Simulation summary

Q: What does DD-PBE0 on HSE06 geometries give for C on N's site next to P on Si's site in β-Si3N4 in P63/m (charge -1, spin 1/2, on the N site with 3 Si at a mean 1.74 Å, about Cs symmetry, nucleus: P with 1 C at 1.71 Å and 3 N at 1.73 to 1.82 Å, part of the defect and with the most spin) (remark: this charge is never the stable one; the isotropic part lacks core polarization)?
A: The isotropic ³¹P hyperfine coupling a is 2888 MHz and the axial ³¹P hyperfine coupling b (A∥ = a + 2b) is 112 MHz.

Task: estimate the PBEsol on HSE06 geometries result for O on P's site in zinc-blende InP in F-43m (charge 0, spin 1/2, about Td symmetry, nucleus: P with 4 In at 2.56 Å, 10.22 Å from the atom with the most spin, mean of 4 alike) (remark: the isotropic part lacks core polarization; in a test radical the isotropic part was over 25% off the all-electron value).
Answer: isotropic ³¹P hyperfine coupling a 5.09 MHz and axial ³¹P hyperfine coupling b (A∥ = a + 2b) 0.07 MHz

Task: estimate the hybrid DFT (HSE06) result for the point defect V_Ga in 3C-GaP (charge -2, spin 1/2, about C3v symmetry, nucleus: P with 3 Ga at 2.32 to 2.34 Å, 3.64 Å from the atom with the most spin, mean of 3 alike) (remark: the isotropic part lacks core polarization).
Answer: isotropic ³¹P hyperfine coupling a 67.5 MHz and axial ³¹P hyperfine coupling b (A∥ = a + 2b) 10.4 MHz

Q: What does PBEsol on HSE06 geometries give for a nearest-neighbor P_Si–B_Si pair in quartz (SiO2) in #154 (charge -1, spin 1/2, about C1 symmetry, nucleus: P with 4 O at 1.60 to 1.75 Å, part of the defect and with the most spin) (remark: this charge is never the stable one; the isotropic part lacks core polarization; in a test radical the isotropic part was over 25% off the all-electron value)?
A: The isotropic ³¹P hyperfine coupling a is 2946 MHz and the axial ³¹P hyperfine coupling b (A∥ = a + 2b) is 113 MHz.